Computed values

| Crystal | Symmetry | Case | Theory | Remark | Result |
|---|---|---|---|---|---|
| wolfram (W) | Im3̄m | ordered substitutional alloy with Te occupying 1/16 of the W sites, W₁₅Te (Pm-3m), neutral cell, [100] uniaxial tension with lateral and shear stresses relaxed | PBEsol | not checked against measurements; earlier instabilities weren't tested | tensile σ_ideal (first true-stress peak) 22.7 GPa; ε_eng at peak tensile stress 13.8 %; relative change in ideal tensile strength (ITS) compared with the undoped material -23.7 % |
| NbAl3 | I4/mmm | D022 structure, in tension along [100], other stresses relaxed | PBEsol | the same calculation in r2SCAN missed its lab check; in r2SCAN an instability sets in before the peak | tensile σ_ideal (first true-stress peak) 21.8 GPa |
| stannic oxide (SnO₂) | P4₂/mnm | rutile-type structure, uniaxial tension along [001], other stresses relaxed | RPBE | the same calculation in r2SCAN missed its lab check; in r2SCAN an instability sets in before the peak | tensile σ_ideal (first true-stress peak) 27.5 GPa |
| scandium mononitride (ScN) | Fm3̄m | stretched along [110], otherwise unconstrained | HSE06 on r2SCAN geometries | the same calculation in r2SCAN missed its lab check; in r2SCAN an instability sets in before the peak | ideal tensile strength estimated at the r2SCAN peak strain 47.4 GPa |
| Ru replacing Cu at the Σ5 [001](310) symmetrical tilt boundary of fcc Cu | - | 1 Ru per 0.20 nm² of GB, tension ⊥ GB, 0 K, fixed lateral cell, 40-site bicrystal, min. lateral size 3.6 Å, GB–GB distance 12 Å | RPBE | not checked against measurements; usually a few % past an instability | ideal tensile strength (maximum normal stress) 14.1 GPa |
| gallium(III) arsenide (GaAs) | F4̄3m | ordered substitutional alloy with Se occupying 1/8 of the As sites, charge-neutral Ga₈As₇Se cell with F4̄3m symmetry, under [111] uniaxial tensile stress, remaining stresses zero | RPBE | not checked against measurements; earlier instabilities weren't tested | tensile σ_ideal (first true-stress peak) 7.21 GPa; ε_eng at peak tensile stress 12.5 %; relative change in ideal tensile strength (ITS) compared with the undoped material -24.6 % |
| cobalt metal (Co) | Fm3̄m | stretched along [100], otherwise unconstrained | r2SCAN | the same calculation in PBEsol missed its lab check; in PBEsol an instability sets in before the peak | tensile σ_ideal (first true-stress peak) 38.4 GPa |